{"formula": "(11-1)-oriented metavariscite-type InPO4·2H2O surface", "case": "top layer a half-occupied layer of H, then H (out of O2H), 2 O (out of O2H), a half-occupied layer of H and 3 O, from the bulk band edges", "xc": "HSE", "electron affinity [eV]": 2.79}
{"formula": "sinoite (disilicon dinitride oxide)", "case": "P_Si–P_Si center", "xc": "PBE0", "remark": "some electrons of P_Si–P_Si(-4) may be the host's own; P_Si–P_Si(-4) may not be converged; some electrons of P_Si(-3) may be the host's own", "binding energy (positive if they attract) (P_Si(-3) + P_Si(-1) → P_Si–P_Si(-4)) [eV]": -0.29}
{"formula": "m-hafnium(IV) oxide", "case": "Sn_Hf–Ba_Hf center", "xc": "HSE", "remark": "the host may rearrange around Ba_Hf–Sn_Hf(+1); a lower state of Ba_Hf–Sn_Hf(+1) may be missing", "net spin moment (charge +1) [μB]": 1}
{"formula": "rhombohedral Ga2Zn15Ca2", "sg": "#166", "case": "dilute La solute", "xc": "r²SCAN", "remark": "it replaces Ca", "heat of solution at saturation [eV]": 0.09, "change of volume [Å³ per solute atom]": 4.8}
{"formula": "α-aluminum(III) oxide", "case": "V_Al–La_Al center", "xc": "r²SCAN", "remark": "La_Al–v_Al(0) can rearrange into a lower defect; the host may rearrange around La_Al–v_Al(0); La_Al–v_Al can rearrange into a lower defect", "transition level above valence band (0/-1) [eV]": 1.25}
{"formula": "Nb3Se5Cl7", "sg": "P21/m", "case": "(001) surface, ending in Se over Nb, 2 Cl, 2 Cl and Cl, from the bulk band edges", "xc": "r2SCAN+rVV10", "electron affinity [eV]": 4.89}
{"formula": "6H-ZnS", "sg": "P63mc", "case": "interstitial Zn", "xc": "r2SCAN with HSE06 band edges", "remark": "further charges may be stable", "zero phonon line (hole capture at charge +1) [eV]": 2.27, "relaxation energy (hole capture at charge +1) [eV]": 0.86, "emission peak if radiative (hole capture at charge +1) [eV]": 1.41, "emission width at 300 K (hole capture at charge +1) [eV]": 0.51}
{"formula": "monoclinic zirconium(IV) oxide", "case": "interstitial Ta (Ta_i) diffusion, 5+ charge state", "xc": "RPA+ on r2SCAN's orbitals", "remark": "The lowest form's or the saddle's largest moves, in the smaller cell and then in HSE06, add up to over 0.8 Å, so HSE06's value is less sure; this method missed its lab check", "migration barrier (along [1 0 1]) [eV]": 2.22}
{"formula": "Hf0.75Sn0.25O2", "sg": "#14", "case": "random alloy", "xc": "HSE", "theoretical band gap with spin-orbit coupling [eV]": 5.01}
{"formula": "monoclinic zinc triflimide", "sg": "#14", "xc": "r2SCAN+rVV10", "energy above hull [meV/atom]": 233, "cohesive energy [eV/atom]": 4.17, "density [g/cm³]": 2.72}
{"formula": "zinc-blende AlAs", "sg": "F-43m", "case": "C on As's site next to Si on Al's site", "xc": "HSE", "binding energy (positive if they attract) (Fermi level at the valence band's top) [eV]": 0.34, "binding energy (positive if they attract) (Fermi level at mid-gap) [eV]": 0.34, "binding energy (positive if they attract) (Fermi level at the conduction band's bottom) [eV]": 0.34, "binding energy (positive if they attract) (between neutral defects) [eV]": 2.44}
{"formula": "CuAu-I ordered GaInAs2", "case": "Te_As–Sn_In center, alloy with ordered site occupancy", "xc": "r²SCAN", "lowest energy found relative to the nearest pair (charge +2, 4.8 Å apart) [eV]": -0.21, "lowest energy found relative to the nearest pair (charge +2, 4.91 Å apart) [eV]": -0.21}
{"formula": "4H-carborundum", "case": "Li_C, site 2a: 0 0 0.19", "xc": "HSE", "remark": "further charges may be stable", "transition level above valence band (0/-1) [eV]": 2.19, "transition level below conduction band (0/-1) [eV]": 0.96}
{"formula": "B3 beryllium selenide", "case": "neutral V_Be, beryllium chemical potential at its upper limit", "xc": "r²SCAN", "formation energy [eV]": 4.02}
{"formula": "C4H10N2O10Zn", "sg": "C2/c", "case": "(100) surface, ending in O over 2 H, from the bulk band edges", "xc": "HSE", "ionization potential [eV]": 8.32}
{"formula": "Sc5Ag4Si6", "sg": "Immm", "case": "(011) surface, ending in Ag over Si", "xc": "r²SCAN", "work function [eV]": 4.12}
{"formula": "BiInSn2S5", "sg": "Cmc21", "xc": "r2SCAN+rVV10", "formation energy [eV per atom]": -0.52}
{"formula": "Heusler MnCo2Si", "sg": "#225", "case": "dilute Al solute", "xc": "r²SCAN", "remark": "it replaces Si; with a chemical potential of -1.51 eV for the replaced atom", "heat of solution from its element [eV]": -1.13}
{"formula": "Ba2Si", "sg": "Pnma", "case": "(101) surface, ending in Ba over BaSi, from the bulk band edges", "xc": "HSE", "electron affinity [eV]": 1.67}
{"formula": "(100)-oriented monoclinic Sr(NO2)2·H2O surface", "sg": "#4", "case": "top layer 2 O (out of O2H), then 2 N (out of N2O), O (out of N2O), N, H (out of O2H) and 2 O", "xc": "r²SCAN", "theoretical gap at face [eV]": 1.84}
{"formula": "(100)-oriented orthorhombic Tm2SrO4 surface", "sg": "#62", "case": "top layer a half-occupied layer of Sr, then O, O, Tm2O, O, O, Tm2O, O, O, 2 Sr and O, from the bulk band edges", "xc": "r²SCAN", "remark": "4f levels left out", "ionization potential [eV]": 4.19}
{"formula": "(111)-oriented cubic dicesium hexachloroiridate surface", "sg": "#225", "case": "top layer Cs, then 3 Cl", "xc": "r2SCAN+rVV10", "moment within spheres of topmost atoms (Ir) [μB]": 0.57}
{"formula": "rhombohedral PdZnSr3O6", "sg": "#167", "case": "Li_Zn, optimal growth conditions for forming the defect", "xc": "r2SCAN with HSE06 band edges", "remark": "further charges may be stable", "formation energy with Fermi level at valence band top (charge +1) [eV]": 0.95, "formation energy with Fermi level at valence band top (charge 0) [eV]": 0.90, "formation energy with Fermi level at valence band top (charge -1) [eV]": 1.62}
{"formula": "monoclinic CdCu2GeSeS3", "sg": "#8", "case": "N_Se", "xc": "r2SCAN with HSE06 band edges", "transition level above valence band (0/-1) [eV]": 0.06, "transition level below conduction band (0/-1) [eV]": 1.35}